{"formula": "missing oxygen atom in amorphous In-Zn oxide with an In-to-Zn atomic ratio of 2:1", "case": "mean over samples, EF = Ec, versus ½O2", "xc": "HISS", "remark": "a learned potential made the glass; not checked against measurements", "E_f at the most stable site (q = +2) [eV]": 2.12, "E_f at the most stable site (q = 0) [eV]": 2.70}
{"formula": "a-In2O3 with interstitial H", "case": "180-atom supercell, sample 2, EF at the CBM, referenced to ½H2", "xc": "DD-PBE0", "remark": "a learned potential made the glass; not checked against measurements; includes a lasting rearrangement of the glass", "formation energy at the energetically preferred site for a hydroxyl beside a pair of trapped electrons, net charge -1 [eV]": 0.32}
{"formula": "an O vacancy in amorphous Ga2O3", "case": "180-atom sample no. 8, Fermi level at the conduction band minimum, against ½O2", "xc": "HSE06", "remark": "a learned potential made the glass; not checked against measurements", "E_f at the most stable site (q = +2) [eV]": 4.23, "E_f at the most stable site (q = 0) [eV]": 2.84}
{"formula": "missing oxygen atom in amorphous In-Ga oxide with an In-to-Ga atomic ratio of 1:5", "case": "mean over samples, EF = Ec, versus ½O2", "xc": "HSE06", "remark": "a learned potential made the glass; not checked against measurements", "E_f at the most stable site (q = +2) [eV]": 2.84, "E_f at the most stable site (q = 0) [eV]": 2.70}